First-principles data

Ge₂SnC₃ (P3m1)
functional: DFT-LDA
ΔHf: 0.67 eV/atom

GeHf₃O₈ (Amm2)
functional: revPBE
remark: doubtful: it includes the strain energy of another functional's geometry
ΔHf: -2.75 eV/atom